Computed values

Formula  Space group  Case  Theory  Result
BaSrNb2O6  Fm-3m  at 2.5 GPa  DFT-HSE06  electronic density of states near the Fermi level (within about 0.2 eV) 0.203 states/eV per atom
Ta2WTi2C5  P3m1  -  DFT-PBEsol  electronic density of states near the Fermi level (within about 0.2 eV) 0.582 states/eV per atom
ThSi2-type YSi2  I41/amd  +0.5% biaxial strain in the (001) plane  DFT-PBEsol  electronic density of states near the Fermi level (within about 0.2 eV) 0.424 states/eV per atom; strain energy E_s 0.121 meV/atom; average in-plane stress (tensile positive) 0.392 GPa
HfSe  P63/mmc  -  MS-PBEl  electronic density of states near the Fermi level (within about 0.2 eV) 0.265 states/eV per atom; avg. Fermi velocity v_F 5.328 10⁵ m/s; energy per atom referenced to the P-6m2 structure 101.4 meV/atom